Calculated properties

We ran r2SCAN on HSE06 geometries on a Na interstitial defect (Na_i) in low quartz (silica) (charge 0, spin 1/2, about C1 symmetry, nucleus: O with 2 Si at 1.60 to 1.61 Å, 3.75 Å from the atom with the most spin) (remark: this charge is never the stable one) and found that its ¹⁷O quadrupolar coupling constant CQ is -5.22 MHz and its Voronoi atomic spin population ρ is 0.026 electrons.